Computed values

Formula & Symmetry & experiment & Functional & Result \\
\hline
CeIn$_{2}$PuSe$_{4}$ (cerium indium plutonium selenide) & #10 & - & r2SCAN+rVV10 shifted to the HSE06 gap & refractive index at 589 nm in a direction 51° from the b axis 3.07; principal refractive index at 589 nm (axis inclined 44° to c) 3.11; refractive index n at 22° from [100] (λ = 589 nm) 3.19 \\
KCdBr$_{2}$Cl & #11 & - & r2SCAN+rVV10 shifted to the HSE06 gap & refractive index n at 21° from [100] (λ = 589 nm) 1.83; principal refractive index at 589 nm (axis inclined 30° to c) 1.84; refractive index n$_{b}$ at 589 nm 1.87 \\
HgSeCl & #2 & - & r2SCAN+rVV10 shifted to the HSE06 gap & refractive index at 589 nm in a direction 39° from the b axis 2.35; refractive index n at 47° from [100] (λ = 589 nm) 2.80; refractive index n at 44° from [100] (λ = 589 nm) 2.94 \\
TlMgGaO$_{4}$ (thallium magnesium gallium oxide) & #160 & - & r2SCAN shifted to the HSE06 gap & ordinary refractive index at 589 nm 2.11; refractive index along the c axis at 589 nm 2.07 \\
Ac$_{2}$AuP$_{2}$O & #12 & - & r2SCAN shifted to the HSE06 gap & refractive index n at 589 nm for polarisation normal to (100) 3.24; refractive index along the c axis at 589 nm 3.55; refractive index n$_{b}$ at 589 nm 4.21 \\
Bi$_{2}$O(SO$_{4}$)$_{2}$ & #2 & - & r2SCAN shifted to the HSE06 gap & refractive index at 589 nm in a direction 40° from the b axis 1.92; refractive index n at 26° from [100] (λ = 589 nm) 1.92; refractive index at 589 nm in a direction 50° from the b axis 1.94 \\
K$_{2}$TlCd$_{2}$F$_{7}$ (potassium thallium cadmium fluoride) & #139 & - & r2SCAN shifted to the HSE06 gap & ordinary refractive index at 589 nm 1.57; refractive index along the c axis at 589 nm 1.58 \\
CsGaAsH & P3m1 & - & r2SCAN+rVV10 shifted to the HSE06 gap & ordinary refractive index at 589 nm 3.38; refractive index along the c axis at 589 nm 2.55 \\
K$_{2}$CaGeCl$_{6}$ & #146 & - & r2SCAN+rVV10 shifted to the HSE06 gap & ordinary refractive index at 589 nm 1.84; refractive index along the c axis at 589 nm 1.82 \\
Cs2HgAlBr5 & I4mm & - & r2SCAN+rVV10 shifted to the HSE06 gap & ordinary refractive index at 589 nm 1.98; refractive index along the c axis at 589 nm 1.96 \\
LaVF$_{5}$ (lanthanum vanadium fluoride) & #15 & - & r2SCAN+U shifted to the HSE06 gap & refractive index along the c axis at 589 nm 1.50; refractive index n$_{b}$ at 589 nm 1.51; refractive index n at 589 nm for polarisation normal to (100) 1.56 \\
Na$_{2}$InCrSe$_{4}$ (sodium indium chromium selenide) & #10 & - & r2SCAN shifted to the HSE06 gap & refractive index approximately perpendicular to (001) at a wavelength of 589 nm 2.92; refractive index n at 3° from [100] (λ = 589 nm) 3.31; refractive index n$_{b}$ at 589 nm 3.39 \\
KIn$_{2}$WF$_{8}$ (potassium indium tungsten fluoride) & #12 & - & r2SCAN+U shifted to the HSE06 gap & refractive index along the c axis at 589 nm 0.11; refractive index n$_{b}$ at 589 nm 1.69; refractive index n at 589 nm for polarisation normal to (100) 1.71 \\
ferroelastic tripotassium sodium diselenate & - & - & r2SCAN shifted to the HSE06 gap & refractive index for 589 nm light polarised parallel to the a-axis 1.61; refractive index n$_{b}$ at 589 nm 1.61; refractive index along the c axis at 589 nm 1.63 \\
CaCu2F12 & P-4m2 & - & r2SCAN+rVV10 shifted to the HSE06 gap & ordinary refractive index at 589 nm 2.62; refractive index along the c axis at 589 nm 2.45 \\
RbZn2NpCl8 & R-3 & - & r2SCAN+rVV10 shifted to the HSE06 gap & ordinary refractive index at 589 nm 1.73; refractive index along the c axis at 589 nm 1.76 \\
Na$_{4}$EuGe$_{2}$S$_{6}$ & #5 & - & r2SCAN shifted to the HSE06 gap & refractive index at 589 nm normal to the ab plane 2.07; refractive index n$_{b}$ at 589 nm 2.22; refractive index for 589 nm light polarised parallel to the a-axis 2.22 \\
BaAs$_{2}$O$_{6}$ & #15 & - & r2SCAN shifted to the HSE06 gap & principal refractive index at 589 nm (axis inclined 61° to c) 1.76; refractive index n$_{b}$ at 589 nm 1.82; refractive index n at 23° from [100] (λ = 589 nm) 1.82 \\
titanium dioxide & #62 & TiO2 (phase not stated): refractive index 2.75 (at 488 nm, in the basal plane); TiO2 (rutile, P42/mnm): refractive index 2.903 (at 589.3 nm, along c, 293 K) & r2SCAN shifted to the HSE06 gap & refractive index for 589 nm light polarised parallel to the a-axis 2.43; refractive index n$_{b}$ at 589 nm 2.60; refractive index along the c axis at 589 nm 2.35 \\
double perovskite Sr$_{2}$LaBiO$_{6}$ & - & - & r2SCAN shifted to the HSE06 gap & refractive index approximately perpendicular to (001) at a wavelength of 589 nm 2.03; refractive index n at 5° from [100] (λ = 589 nm) 2.05; refractive index n$_{b}$ at 589 nm 2.05 \\
K$_{8}$Sb$_{2}$Po & #71 & - & r2SCAN shifted to the HSE06 gap + SOC & refractive index for 589 nm light polarised parallel to the a-axis 2.83; refractive index n$_{b}$ at 589 nm 2.82; refractive index along the c axis at 589 nm 2.90 \\
strontium perrhenate & #164 & - & r2SCAN+rVV10 shifted to the HSE06 gap & ordinary refractive index at 589 nm 1.93; refractive index along the c axis at 589 nm 1.94 \\
PbEuZr$_{2}$O$_{6}$ (lead europium zirconium oxide) & #44 & - & r2SCAN shifted to the HSE06 gap & refractive index for 589 nm light polarised parallel to the a-axis 2.54; refractive index n$_{b}$ at 589 nm 2.53; refractive index along the c axis at 589 nm 2.52 \\
Fr3La(PO4)2 & P-3m1 & - & r2SCAN shifted to the HSE06 gap & ordinary refractive index at 589 nm 1.74; refractive index along the c axis at 589 nm 1.72 \\